First-principles data

Calculations on Pt replacing Ag (Pt_Ag) (next to 10 Ag and 2 Au) in Au2Ag7 (space group P-31m) (1 in 21) with r2SCAN yield a unit-cell edge length a of 5.019 Å, a unit-cell edge length c of 7.091 Å, an average of the 12 shortest interatomic distances from the doping site of 2.882 Å and a volume change per atom of -0.619 %.